a shorted capacitor of polar (Pca21) Hf0.5Zr0.5O2 (001) between NbN(001) electrodes, 8 cation planes thick, ordered alloy, rock-salt NbN strained to fit the film, abrupt single-domain model, polarization counted from cubic fluorite, at the interface that the polarization points away from; r2SCAN+rVV10 (remark: not checked against measurements; the electrode is strained by up to 6.6%; the film became distorted at an interface; the film reconstructed here); areal density of Hf(film)–Nb(electrode) contacts 15.1 per nm²; shortest distance from a film hafnium atom to an electrode niobium atom 3.30 Å; average Hf(film)–Nb(electrode) bond length 3.61 Å